Calculated properties

With MS0, we obtain for Ni4AgSe8 (space group F-43m) (+2.4% uniaxial strain along [111], other dimensions held) a computed Eg of 0.0 eV.
Calculations on orthorhombic PdCoPt4 (space group No. 47) with DFT (r2SCAN) yield a computed Eg of 0.0 eV.